Relaxed structures from a DFT study of Ni on In's site at the P core of the perfect 60° dislocation in InP (F-43m)

They can include metastable forms and reference structures, such as a clean host or a free molecule. Learned potentials proposed many of the starting structures, and made any amorphous part.

The defect in the dipole's cell (In287NiP288, charge +1, net moment 2 μB), relaxed in r2SCAN:
576
Lattice="19.6787 -20.5315 -0.9592 23.5939 20.5315 0.4259 0 0 16.707" pbc="T T T"
P 25.753 -0.474 -0.33
In 19.038 -2.972 -0.05
P 23.925 -3.853 -0.047
In 26.338 -2.993 -0.044
P 11.41 -0.737 -0.025
P 21.705 -7.257 0.135
P 29.087 -7.191 0.147
In 24.115 -6.416 0.1
P 16.688 -3.873 0.054
P 31.575 -3.565 0.099
P 21.542 -17.536 0.187
In 24.002 -16.679 0.165
P 24.148 -14.109 0.21
In 26.6 -13.299 0.203
P 26.648 -10.701 0.189
In 21.777 -9.82 0.203
In 29.073 -9.805 0.225
In 16.897 -6.419 0.218
In 31.515 -6.222 0.198
In 16.815 -16.675 0.259
P 16.951 -14.119 0.331
In 19.347 -13.239 0.258
P 19.375 -10.68 0.264
In 14.617 -9.848 0.396
P 14.538 -7.313 0.409
In 34.209 -2.887 0.405
P 12.238 -10.709 0.528
In 12.025 -3.175 0.483
In 9.789 -6.605 0.627
P 42.218 -0.462 0.551
In 37.493 0.44 0.603
P 7.386 -7.333 0.749
P 35.016 -0.41 0.683
P 9.731 -4.102 0.778
P 38.009 2.964 0.76
In 5.365 -2.928 0.915
In 33.45 4.062 0.934
In 35.856 7.303 0.883
In 1.426 0.453 1.036
P 33.44 6.569 0.994
P 6.162 -0.46 1.083
In 8.696 0.395 1.12
P 31.095 3.173 1.066
In 31.005 10.679 1.095
P 9.254 2.909 1.173
In 28.656 7.345 1.169
P 28.61 9.87 1.198
In 11.811 3.656 1.323
P 11.779 6.283 1.275
P 26.307 6.418 1.302
In 14.195 7.231 1.337
P 14.211 9.841 1.266
P 21.485 9.817 1.341
In 16.649 10.685 1.329
In 23.882 10.696 1.302
P 16.731 13.267 1.326
P 23.95 13.252 1.336
In 26.342 14.156 1.285
In 26.444 3.873 1.36
P 19.117 6.397 1.39
In 21.522 7.256 1.373
In 19.18 14.103 1.36
P 19.424 16.665 1.422
P 26.553 16.706 1.373
In 21.889 17.557 1.412
P 16.86 2.97 1.466
P 24.102 2.955 1.476
In 19.271 3.835 1.487
P 14.925 -0.529 1.569
P 22.147 -0.466 1.738
P 29.319 -0.419 1.729
In 17.282 0.426 1.665
In 24.516 0.422 1.722
In 22.654 -2.994 2.016
In 31.429 0.851 2.034
P 20.265 -3.848 2.059
P 27.673 -3.804 2.081
In 15.494 -3.011 2.131
In 30.118 -2.895 2.127
P 25.371 -7.256 2.2
In 20.482 -6.403 2.218
In 27.792 -6.383 2.218
P 17.951 -17.563 2.334
In 20.372 -16.663 2.28
P 20.529 -14.102 2.337
In 22.948 -13.241 2.299
P 22.991 -10.673 2.291
P 30.277 -10.713 2.329
In 25.416 -9.835 2.27
P 18.098 -7.27 2.308
P 32.731 -7.153 2.311
In 15.808 -13.232 2.433
In 18.187 -9.821 2.359
P 15.803 -10.691 2.474
In 13.352 -6.494 2.517
In 35.205 -6.38 2.452
P 13.215 -3.965 2.543
P 35.402 -3.802 2.499
In 11.037 -9.902 2.627
In 37.926 -2.984 2.552
In 41.065 0.433 2.641
P 10.995 -7.388 2.692
P 38.604 -0.481 2.677
In 34.067 0.681 2.816
In 6.269 -6.448 2.862
In 8.748 -3.168 2.927
In 36.956 3.923 2.863
P 6.357 -3.912 2.99
P 34.563 3.165 3
P 37.015 6.451 2.955
In 32.255 7.371 3.097
P 2.511 -0.433 3.151
In 4.988 0.458 3.163
P 5.5 2.992 3.226
In 29.916 4.04 3.165
P 29.866 6.549 3.244
P 32.211 9.885 3.166
P 9.546 -0.737 3.262
In 8.002 3.794 3.256
P 8.113 6.377 3.277
In 10.568 7.203 3.348
In 27.438 10.72 3.3
In 13.004 10.756 3.339
P 13.149 2.865 3.43
P 15.456 6.386 3.439
In 25.111 7.278 3.395
P 17.862 9.82 3.423
P 25.062 9.827 3.384
In 20.283 10.673 3.43
P 20.363 13.238 3.447
P 27.469 13.258 3.362
In 22.779 14.118 3.431
P 27.643 3.006 3.454
In 15.567 3.805 3.526
P 22.732 6.395 3.464
In 17.88 7.247 3.47
P 23.017 16.675 3.502
In 25.439 17.593 3.47
In 13.592 0.303 3.551
P 20.514 2.968 3.594
In 22.895 3.841 3.553
P 18.534 -0.451 3.798
P 25.746 -0.475 3.849
In 20.913 0.426 3.798
In 28.068 0.494 3.778
P 23.92 -3.855 4.133
In 19.045 -2.971 4.132
In 26.334 -2.994 4.134
P 16.697 -3.871 4.243
P 21.702 -7.258 4.316
P 29.089 -7.186 4.325
In 24.114 -6.42 4.28
P 31.579 -3.562 4.276
P 21.529 -17.532 4.368
In 16.822 -16.678 4.436
In 23.984 -16.659 4.356
P 24.143 -14.093 4.392
In 26.586 -13.259 4.401
In 19.352 -13.242 4.436
P 19.375 -10.681 4.445
P 26.644 -10.674 4.373
In 21.779 -9.823 4.383
In 29.077 -9.798 4.405
In 16.898 -6.414 4.399
In 31.518 -6.218 4.376
P 11.426 -0.65 4.409
P 16.954 -14.12 4.511
In 14.618 -9.848 4.576
P 14.541 -7.316 4.595
In 34.217 -2.886 4.582
P 12.237 -10.706 4.697
In 12.052 -3.097 4.653
P 42.169 -0.463 4.734
In 9.811 -6.626 4.809
In 37.512 0.437 4.779
P 7.4 -7.341 4.927
P 35.034 -0.412 4.859
P 38.015 2.963 4.937
P 9.793 -4.135 4.968
In 5.338 -2.933 5.09
In 33.45 4.063 5.109
In 35.855 7.306 5.056
In 1.349 0.467 5.236
P 31.094 3.174 5.24
P 33.44 6.57 5.169
P 6.056 -0.453 5.285
In 8.572 0.404 5.309
In 28.656 7.342 5.346
In 31.007 10.673 5.272
P 9.22 2.908 5.363
P 11.775 6.269 5.449
P 14.207 9.836 5.442
P 28.612 9.867 5.375
In 11.792 3.632 5.483
In 26.443 3.872 5.537
P 26.307 6.416 5.48
In 14.189 7.224 5.51
In 21.519 7.254 5.55
P 21.482 9.814 5.518
In 16.644 10.681 5.505
In 23.879 10.692 5.479
P 23.942 13.249 5.514
P 16.725 13.264 5.504
In 19.171 14.1 5.538
In 26.334 14.148 5.462
P 16.857 2.968 5.644
P 19.114 6.395 5.567
P 19.406 16.662 5.601
P 26.533 16.698 5.554
In 21.864 17.553 5.595
P 14.915 -0.533 5.737
P 24.101 2.954 5.654
In 19.266 3.833 5.663
In 17.263 0.422 5.846
P 22.14 -0.465 5.929
P 29.319 -0.42 5.904
In 24.511 0.421 5.906
P 20.26 -3.845 6.247
In 22.65 -2.994 6.198
In 31.434 0.847 6.191
P 27.673 -3.806 6.258
In 15.491 -2.998 6.316
In 30.118 -2.896 6.303
P 25.372 -7.259 6.382
In 20.477 -6.4 6.399
In 27.793 -6.385 6.397
P 17.951 -17.566 6.517
In 20.372 -16.666 6.472
P 20.531 -14.104 6.52
In 22.95 -13.243 6.491
P 22.992 -10.675 6.474
P 30.277 -10.719 6.506
In 18.182 -9.814 6.538
In 25.418 -9.838 6.465
P 18.091 -7.261 6.496
P 32.73 -7.156 6.488
In 15.806 -13.226 6.611
In 35.204 -6.382 6.632
P 15.798 -10.682 6.66
In 13.35 -6.483 6.697
P 13.214 -3.96 6.717
P 35.401 -3.804 6.68
In 37.924 -2.985 6.739
In 11.042 -9.92 6.806
In 41.064 0.431 6.846
P 11.006 -7.41 6.874
P 38.602 -0.482 6.866
In 6.269 -6.457 7.03
In 34.069 0.681 6.983
In 36.957 3.925 7.037
P 6.359 -3.922 7.148
In 8.75 -3.179 7.076
P 37.014 6.454 7.13
P 34.563 3.166 7.175
P 2.443 -0.431 7.336
In 4.891 0.472 7.343
In 29.916 4.035 7.342
In 32.255 7.365 7.274
P 32.213 9.878 7.342
P 9.509 -0.738 7.429
P 5.481 2.993 7.408
In 7.982 3.811 7.441
P 29.866 6.544 7.42
P 8.106 6.387 7.46
In 10.568 7.195 7.524
In 27.436 10.716 7.476
In 13.003 10.753 7.517
P 27.468 13.254 7.536
P 13.134 2.857 7.593
P 27.643 3.004 7.631
P 15.448 6.381 7.614
P 22.729 6.39 7.641
In 17.873 7.241 7.646
In 25.108 7.274 7.572
P 17.858 9.815 7.599
P 25.059 9.824 7.56
In 20.278 10.669 7.607
P 20.356 13.234 7.624
In 22.771 14.114 7.609
In 25.414 17.589 7.648
In 13.537 0.286 7.696
In 15.55 3.799 7.696
In 22.89 3.836 7.73
P 22.998 16.671 7.681
P 20.506 2.965 7.771
P 25.752 -0.475 8.026
P 18.497 -0.449 7.994
In 20.887 0.422 7.985
In 28.073 0.494 7.954
P 23.923 -3.853 8.309
In 19.028 -2.967 8.318
In 26.337 -2.994 8.311
P 16.673 -3.852 8.444
P 21.704 -7.258 8.491
P 29.088 -7.195 8.502
In 24.114 -6.416 8.457
P 31.576 -3.567 8.453
P 21.533 -17.535 8.559
In 16.817 -16.677 8.614
In 23.992 -16.677 8.559
P 24.146 -14.108 8.581
In 26.599 -13.302 8.614
In 19.348 -13.24 8.613
P 19.374 -10.68 8.619
P 26.648 -10.704 8.563
In 21.777 -9.821 8.56
In 29.074 -9.81 8.585
In 16.885 -6.399 8.585
In 31.515 -6.224 8.554
P 11.374 -0.628 8.603
P 16.952 -14.121 8.686
In 14.611 -9.827 8.761
P 14.525 -7.289 8.792
In 12.042 -3.071 8.811
In 34.211 -2.887 8.761
P 12.239 -10.709 8.881
P 42.189 -0.464 8.935
In 9.809 -6.64 8.976
P 35.02 -0.41 9.036
In 37.498 0.439 8.959
P 7.396 -7.348 9.099
P 9.798 -4.148 9.12
P 38.01 2.964 9.113
In 5.327 -2.947 9.24
In 35.858 7.304 9.235
In 33.452 4.062 9.286
P 33.442 6.569 9.347
P 5.987 -0.455 9.436
In 8.446 0.438 9.398
P 31.096 3.173 9.418
In 31.007 10.667 9.446
In 1.383 0.46 9.469
P 9.198 2.899 9.536
In 28.656 7.339 9.522
In 11.77 3.614 9.639
P 11.767 6.257 9.627
P 14.205 9.83 9.62
P 28.611 9.863 9.551
In 26.329 14.146 9.633
In 26.443 3.87 9.713
P 19.107 6.387 9.744
P 26.305 6.414 9.656
In 14.181 7.217 9.684
In 21.513 7.248 9.726
P 21.477 9.809 9.694
In 16.642 10.677 9.683
In 23.875 10.688 9.654
P 23.938 13.245 9.688
P 16.726 13.261 9.682
In 19.173 14.098 9.719
P 26.521 16.696 9.724
P 16.838 2.963 9.819
P 24.1 2.953 9.83
In 19.254 3.822 9.839
P 19.413 16.661 9.785
In 21.875 17.553 9.789
P 14.8 -0.513 9.974
In 17.193 0.412 10.037
P 22.144 -0.468 10.099
P 29.32 -0.421 10.08
In 24.513 0.421 10.079
P 20.264 -3.848 10.419
P 27.675 -3.807 10.434
In 22.652 -2.995 10.373
In 31.43 0.85 10.381
In 15.455 -2.97 10.515
In 30.118 -2.896 10.48
P 22.991 -10.673 10.648
In 25.416 -9.834 10.636
P 25.372 -7.256 10.556
In 20.48 -6.402 10.574
In 27.793 -6.385 10.572
P 17.946 -17.564 10.694
In 20.366 -16.661 10.652
P 20.526 -14.101 10.696
In 22.946 -13.241 10.667
P 30.275 -10.735 10.685
In 18.184 -9.816 10.712
P 18.095 -7.264 10.665
P 32.728 -7.162 10.665
In 15.805 -13.23 10.784
P 15.801 -10.688 10.829
In 35.202 -6.385 10.808
In 13.323 -6.436 10.89
P 13.156 -3.895 10.93
P 35.399 -3.806 10.856
In 37.921 -2.986 10.917
In 11.042 -9.915 10.986
P 38.594 -0.481 11.042
In 41.054 0.433 11.024
P 10.995 -7.402 11.056
In 6.252 -6.482 11.201
In 8.702 -3.264 11.214
In 34.066 0.682 11.166
In 36.955 3.924 11.216
P 6.313 -3.95 11.308
P 37.013 6.452 11.31
P 34.562 3.166 11.353
P 9.3 -0.767 11.532
P 2.546 -0.436 11.547
In 29.917 4.038 11.518
In 32.256 7.368 11.451
P 32.212 9.882 11.522
In 5.059 0.431 11.626
P 5.506 2.973 11.603
P 29.866 6.547 11.597
In 8.039 3.674 11.713
P 8.123 6.295 11.664
In 10.559 7.173 11.71
In 25.106 7.27 11.748
P 25.054 9.819 11.736
In 12.999 10.744 11.694
In 27.43 10.706 11.651
P 27.454 13.241 11.708
P 13.102 2.916 11.798
P 27.644 3.005 11.807
P 15.446 6.382 11.792
P 22.726 6.388 11.817
In 17.874 7.24 11.823
P 17.859 9.815 11.777
In 20.281 10.67 11.785
P 20.365 13.236 11.803
In 22.782 14.118 11.789
In 25.454 17.596 11.845
P 20.505 2.963 11.945
In 15.553 3.805 11.878
In 22.889 3.834 11.906
P 23.029 16.674 11.865
In 13.488 0.395 11.982
P 18.508 -0.457 12.143
In 28.072 0.494 12.129
P 25.752 -0.476 12.2
In 20.893 0.421 12.15
P 23.925 -3.854 12.484
In 19.034 -2.974 12.487
In 26.338 -2.994 12.486
In 24.115 -6.417 12.632
P 16.681 -3.864 12.6
P 31.576 -3.567 12.629
P 21.532 -17.535 12.731
In 23.991 -16.67 12.723
P 26.647 -10.696 12.728
In 21.777 -9.821 12.735
P 21.706 -7.258 12.666
P 29.088 -7.194 12.677
In 31.516 -6.224 12.729
P 11.073 -0.619 12.68
In 16.815 -16.676 12.791
P 24.146 -14.102 12.751
In 26.6 -13.289 12.763
In 19.346 -13.239 12.789
P 19.375 -10.68 12.794
In 29.075 -9.808 12.756
In 16.892 -6.411 12.754
P 16.95 -14.12 12.862
In 14.613 -9.842 12.926
P 14.532 -7.305 12.941
In 34.211 -2.888 12.937
In 11.931 -3.084 13.04
P 12.236 -10.707 13.061
P 42.191 -0.462 13.104
In 37.496 0.44 13.137
In 9.795 -6.654 13.162
P 35.021 -0.412 13.214
P 7.381 -7.348 13.28
P 9.707 -4.157 13.312
P 38.009 2.964 13.291
In 5.443 -2.845 13.417
In 35.856 7.305 13.413
In 33.45 4.063 13.463
P 33.44 6.57 13.524
P 6.503 -0.439 13.576
Ni 9.01 0.107 13.577
In 1.387 0.454 13.625
P 31.094 3.175 13.594
In 31.001 10.666 13.626
P 9.257 2.531 13.716
In 28.655 7.338 13.7
P 28.606 9.863 13.728
P 11.764 6.239 13.811
P 26.305 6.415 13.832
P 14.203 9.823 13.797
In 23.885 10.7 13.832
In 26.358 14.173 13.811
In 11.684 3.59 13.85
In 26.443 3.87 13.89
P 19.112 6.391 13.92
In 14.177 7.206 13.866
In 21.519 7.254 13.902
P 21.487 9.816 13.871
In 16.641 10.676 13.859
P 16.726 13.26 13.858
P 23.963 13.259 13.865
In 19.175 14.099 13.893
P 26.618 16.724 13.898
P 16.847 2.962 13.995
P 24.101 2.953 14.006
In 19.262 3.827 14.016
P 19.417 16.662 13.958
In 21.88 17.553 13.959
P 14.838 -0.525 14.104
In 17.23 0.412 14.181
P 22.148 -0.468 14.268
P 29.319 -0.421 14.257
In 24.516 0.421 14.253
In 22.655 -2.995 14.546
P 20.267 -3.85 14.59
P 27.675 -3.806 14.61
In 31.429 0.85 14.551
P 25.372 -7.256 14.731
In 20.482 -6.403 14.748
In 27.793 -6.385 14.748
In 15.464 -3.001 14.665
In 30.118 -2.896 14.656
In 20.366 -16.659 14.82
In 22.946 -13.24 14.836
P 22.991 -10.672 14.824
In 25.416 -9.834 14.807
P 18.099 -7.27 14.837
P 32.73 -7.158 14.841
P 17.946 -17.563 14.869
P 20.526 -14.099 14.871
P 30.276 -10.724 14.859
In 18.185 -9.82 14.887
In 15.805 -13.23 14.96
P 15.801 -10.688 15.001
In 13.338 -6.491 15.042
In 35.204 -6.383 14.983
P 35.4 -3.804 15.032
P 13.179 -3.955 15.054
In 37.923 -2.985 15.09
In 11.037 -9.914 15.166
P 10.991 -7.4 15.239
P 38.596 -0.48 15.218
In 41.056 0.434 15.194
In 34.062 0.682 15.341
In 6.266 -6.44 15.383
In 8.727 -3.136 15.41
In 36.954 3.925 15.393
P 6.348 -3.9 15.505
P 34.561 3.166 15.53
P 37.012 6.453 15.486
P 9.563 -0.653 15.584
In 5.164 0.422 15.608
In 32.255 7.368 15.629
P 2.616 -0.439 15.661
P 5.527 2.974 15.748
In 8.057 3.686 15.704
In 29.917 4.037 15.697
P 32.209 9.882 15.699
P 8.128 6.304 15.792
P 29.866 6.546 15.775
In 27.438 10.722 15.829
In 10.56 7.189 15.871
In 25.11 7.278 15.924
P 25.062 9.828 15.914
In 13.002 10.749 15.868
P 27.47 13.261 15.89
P 13.139 2.902 15.959
P 27.643 3.006 15.984
P 15.456 6.391 15.97
P 22.731 6.393 15.993
In 17.882 7.249 16
P 17.864 9.822 15.952
In 20.286 10.676 15.959
P 20.371 13.241 15.976
In 22.79 14.123 15.959
P 23.047 16.678 16.029
In 25.478 17.602 15.983
P 20.511 2.966 16.122
In 15.57 3.817 16.056
In 22.893 3.839 16.082
In 13.649 0.391 16.152
P 18.517 -0.454 16.31
In 20.902 0.423 16.319
In 28.074 0.495 16.307
